DFT results

r²SCAN on PBEsol geometries predicts that randomly distributed H interstitials in cubic nickel disilicide in Fm-3m (defect-to-lattice-site ratio 5.8:100) has a rough share of the projected density of states at the Fermi level (on Ni) of 67 %, a rough share of the projected density of states at the Fermi level (on Si) of 33 % and a rough share of the projected density of states at the Fermi level (on H) of 0.0 %.
r²SCAN on PBEsol geometries gives titanium atoms randomly occupying aluminum lattice sites in tetragonal titanium aluminide in P4/mmm (defect-to-lattice-site ratio 2.9:100, corresponding to 6% of the aluminum positions) a rough share of the projected density of states at the Fermi level (on Ti) of 98 % and a rough share of the projected density of states at the Fermi level (on Al) of 2 %.
r²SCAN on PBEsol geometries predicts that oxygen atoms randomly occupying nitrogen lattice sites in trigonal ditantalum nitride in P-3m1 (defect-to-lattice-site ratio 6.1:100, corresponding to 18% of the nitrogen positions) (remark: a cell changed shape, which a film might not allow) has a rough share of the projected density of states at the Fermi level (on Ta) of 93 %, a rough share of the projected density of states at the Fermi level (on N) of 6 % and a rough share of the projected density of states at the Fermi level (on O) of 1 %.
r²SCAN on PBEsol geometries gives randomly placed Mo atoms on Si sites in Mo3Si in Pm-3n (3.1 per 100 lattice sites, or 12% of the Si sites) a rough share of the projected density of states at the Fermi level (on Si) of 1 % and a rough share of the projected density of states at the Fermi level (on Mo) of 99 %.
r²SCAN on PBEsol geometries predicts that randomly placed interstitial C atoms in CuAl2 in I4/mcm (11.9 per 100 lattice sites) has a rough share of the projected density of states at the Fermi level (on Cu) of 53 %, a rough share of the projected density of states at the Fermi level (on Al) of 35 % and a rough share of the projected density of states at the Fermi level (on C) of 12 %.
r²SCAN on PBEsol geometries predicts that randomly distributed H interstitials in cubic nickel monoaluminide in Pm-3m (defect-to-lattice-site ratio 11.8:100) has a rough share of the projected density of states at the Fermi level (on Ni) of 90 %, a rough share of the projected density of states at the Fermi level (on Al) of 9 % and a rough share of the projected density of states at the Fermi level (on H) of 0.0 %.
r²SCAN on PBEsol geometries predicts that randomly distributed H interstitials in orthorhombic nickel monosilicide in Pnma (defect-to-lattice-site ratio 3.1:100) has a rough share of the projected density of states at the Fermi level (on Ni) of 81 %, a rough share of the projected density of states at the Fermi level (on Si) of 19 % and a rough share of the projected density of states at the Fermi level (on H) of 0.0 %.
r²SCAN on PBEsol geometries predicts that randomly distributed N interstitials in cubic scandium trialuminide in Pm-3m (defect-to-lattice-site ratio 2.9:100) has a rough share of the projected density of states at the Fermi level (on Sc) of 66 %, a rough share of the projected density of states at the Fermi level (on Al) of 31 % and a rough share of the projected density of states at the Fermi level (on N) of 2 %.
r²SCAN on PBEsol geometries predicts that randomly distributed O interstitials in tetragonal zirconium trialuminide in I4/mmm (D0_23 structure, 2.9 defects per 100 lattice sites) has a rough share of the projected density of states at the Fermi level (on Zr) of 75 %, a rough share of the projected density of states at the Fermi level (on Al) of 23 % and a rough share of the projected density of states at the Fermi level (on O) of 2 %.
r²SCAN on PBEsol geometries gives randomly placed interstitial H atoms in Al in Fm-3m (2.9 per 100 lattice sites) a rough share of the projected density of states at the Fermi level (on Al) of 100 % and a rough share of the projected density of states at the Fermi level (on H) of 0.0 %.
r²SCAN on PBEsol geometries gives randomly placed Si vacancies in ZrSi2 in Cmcm (5.9 per 100 lattice sites, or 9% of the Si sites) a rough share of the projected density of states at the Fermi level (on Zr) of 75 % and a rough share of the projected density of states at the Fermi level (on Si) of 25 %.
r²SCAN on PBEsol geometries predicts that randomly distributed N interstitials in hexagonal titanium in P6_3/mmc (defect-to-lattice-site ratio 3.1:100) has a rough share of the projected density of states at the Fermi level (on Ti) of 100 % and a rough share of the projected density of states at the Fermi level (on N) of 0.0 %.
r²SCAN on PBEsol geometries gives fluorine atoms randomly occupying ruthenium lattice sites in cubic ruthenium aluminide in Pm-3m (defect-to-lattice-site ratio 2.8:100, corresponding to 6% of the ruthenium positions) (remark: many defects may have changed form on relaxing) a rough share of the projected density of states at the Fermi level (on Ru) of 100 %, a rough share of the projected density of states at the Fermi level (on Al) of 0.0 % and a rough share of the projected density of states at the Fermi level (on F) of 0.0 %.
r²SCAN on PBEsol geometries predicts that randomly distributed C interstitials in cubic rhodium in Fm-3m (defect-to-lattice-site ratio 12.0:100) has a rough share of the projected density of states at the Fermi level (on Rh) of 100 % and a rough share of the projected density of states at the Fermi level (on C) of 0.0 %.
r²SCAN on PBEsol geometries predicts that W36Si24N40 in the amorphous state (rapidly cooled from the liquid state) (remark: a learned potential made the glass) has a rough share of the projected density of states at the Fermi level (on W) of 84 %, a rough share of the projected density of states at the Fermi level (on Si) of 5 % and a rough share of the projected density of states at the Fermi level (on N) of 11 %.
r²SCAN on PBEsol geometries predicts that Mo65Al35 in the amorphous state (rapidly cooled from the liquid state) (remark: a learned potential made the glass) has a rough share of the projected density of states at the Fermi level (on Mo) of 97 % and a rough share of the projected density of states at the Fermi level (on Al) of 3 %.